Q: What does HSE06 give for AlLuY2O6 (No. 148)?
A: The theoretical min. direct gap is 5.848 eV.

Q: What does PBEsol give for Pt2RuIrO8 (No. 71) (remark: doubtful: the cell and its end members may not have kept one structure)?
A: The mixing energy relative to RuPtO4 and IrPtO4 in the Cmmm structure is -3.166 meV atom⁻¹.

Q: What does LDA give for VOBr (vanadium(III) oxybromide) (No. 59)?
A: The magnetization M is 0.67 μB per atom.

Task: estimate the r²SCAN+SOC result for AlGa5Ag2 (No. 139).
Answer: formation energy from the elements 0.13 eV per atom

Task: estimate the SG4 result for SrCaLa2Pt8 (C2/m).
Answer: theoretical E_gap 0.00 eV

Q: What does r2SCAN give for ZrHf2CN (No. 160)?
A: The volume per atom is 14.6 Å^3/atom.

Q: What does HSE06 give for GaScAg2Se4 (No. 82)?
A: The lowest ω_opt(Γ) (< 0 if imaginary) is 30.07 cm^-1.

Q: What does HSE03 give for Y3Au3Ag3Al2Ga (Imm2)?
A: The volume per atom is 19.7 Å^3/atom.

Q: What does PBEsol give for Al4InN5 (No. 166) (ε_biax = -1.6% in the (0001) plane)?
A: The volume per atom is 8.9 Å^3/atom.

Task: estimate the rev-vdW-DF2 result for SiGe3 (R3m) (+1.5% biaxial strain in the (0001) plane).
Answer: ΔE vs. the undeformed cell 5.014 meV atom⁻¹ and average in-plane stress (tensile positive) 2.244 GPa

Task: estimate the r2SCAN result for GaCu2Zr (No. 225) (-2.25% axial strain in the [111] direction) (remark: without LO-TO splitting).
Answer: ω_max(Γ) 223 cm^-1

Q: What does PET-OMat-S (machine-learned potential) give for Zn3MgS4 (No. 156)?
A: The formation energy from the elements is -0.96 eV per atom.

Q: What does r2SCAN give for LaCoIrGe2 (I-4m2)?
A: The C33 is 166.7 GPa, the C44 is 90.62 GPa, the ν_VRH is 0.250, the longitudinal acoustic velocity (polycrystalline average) is 4.843 km/s, the shear sound speed (polycrystalline) is 2.796 km/s and the Debye temperature (elastic) is 352.9 K.

Task: estimate the HSE06 result for Cr2LaSi2C (No. 123) (+1% axial strain in the [001] direction) (remark: without LO-TO splitting).
Answer: ω_max(Γ) 506 cm^-1

Q: What does DD-r²SCANH give for cubic zinc telluride (+1.6% axial strain in the [111] direction)?
A: The theoretical E_gap is 2.40 eV.
In the lab, unstrained ZnTe (cubic, F-43m) shows a band gap of 2.26 eV (300 K).

Task: estimate the HSE06 result for Sc3Cd3P3SeS2 (No. 8).
Answer: theoretical E_gap 2.84 eV